MnCo₄Ga₃ in R-3m, #166 was studied in SCAN+rVV10, where its net magnetization equals 0.75 μB per atom.